{"formula": "surface-bound SiBrI on silicon-terminated C54-TiSi2(111)", "xc": "RPBE//rev-vdW-DF2", "remark": "the same calculation in rev-vdW-DF2 missed its lab check; some starts fell apart, so it may be short-lived", "E_f (vs. HBr(g), SiH4(g), HI(g), H2(g)) [eV]": -1.39}
{"formula": "amorphous SiO2 with 4.1×10¹⁴ OH/cm²", "case": "tricarbonyl(trimethylenemethane)ruthenium adsorbed on a full inhibitor layer of butyl(dimethylamino)dimethylsilane (bound by SiMe2(nBu)(NMe2) + H* → SiC6H15* + C2H7N; 2.1 per nm²), surface cell area 1.45 nm², p = 10 Pa", "xc": "transition-state theory on optB88-vdW//r²SCAN+rVV10", "remark": "not checked against measurements; one patch of a glass that a learned potential made; the slab has a lower form; with estimated vibrations", "log10 of the equilibrium fractional coverage of the molecular (non-dissociated) precursor state at 250 °C, ignoring its reactions": -8.8}